Simulation summary

r²SCAN+rVV10 run on α-W (110)/cubic BaO (100) (remark: this method failed a lab check: work of separation) finished: work of separation = 1.24 J/m²
r²SCAN+rVV10 run on monolayer WTeSe stacked on monolayer PtSSe finished: binding energy = 16.1 meV/Å², spacing = 3.49 Å, interface dipole = -0.0119 eV
r²SCAN+rVV10 run on Fm-3m Ag(110) on I-43d Bi4Si3O12(110) (remark: this method failed a lab check: work of separation) finished: work of separation = 0.745 J/m²
r²SCAN+rVV10 run on cubic CaF2 (110)/rhombohedral NaLuS2 (10-14), coincidence cell 2 finished: work of separation = 1.03 J/m², shortest distance across = 2.19 Å, interface dipole = -1.56 eV
r²SCAN+rVV10 run on kesterite-type Cu2ZnSnS4 (001)/t-HfO2 (001), coincidence cell 2 finished: shortest distance across = 2.00 Å
DFT-r2SCAN run on Mn3FeP4 (manganese iron phosphide) (space group #6) finished: formation energy = -0.53 eV per atom
r²SCAN+rVV10 with HSE06 band edges run on cubic MgAl2O4 (100) grown on tetragonal BaHfN2 (001) finished: valence offset (film less substrate) = -3.73 eV, conduction offset (film less substrate) = 1.39 eV
r²SCAN+rVV10 with HSE06 band edges run on monolayer PtSSe stacked on monolayer HgI2 (remark: this method failed a lab check: barrier for holes) finished: hole barrier from the lower sheet into the upper = -0.443 eV
r²SCAN+rVV10 run on fluorite-type PtIn2 (110)/orthorhombic Rb2PtS2 (011) (remark: this method failed a lab check: work of separation) finished: work of separation = 0.446 J/m²
r²SCAN+rVV10 with HSE06 band edges run on cubic GaP (111)B grown on trigonal SrMg2As2 (0001), coincidence cell 2 finished: valence offset (film less substrate) = 0.807 eV, conduction offset (film less substrate) = 1.16 eV
HSE06 + spin-orbit coupling run on junction between InxAl1−xP (x = 0.5625) and InxGa1−xP (x = 0.75) on GaAs(001) finished: electron barrier from the first layer into the second = -0.296 eV, hole barrier from the first layer into the second = -0.292 eV, calculated first layer's gap = 2.20 eV, calculated second layer's gap = 1.61 eV
r²SCAN+rVV10 with HSE06 band edges run on film of cubic TiN (100) on hexagonal YCuO2 (11-22) (remark: this method failed a lab check: a barrier's change between two metals on one substrate) finished: electron barrier = 1.14 eV, hole barrier = 2.79 eV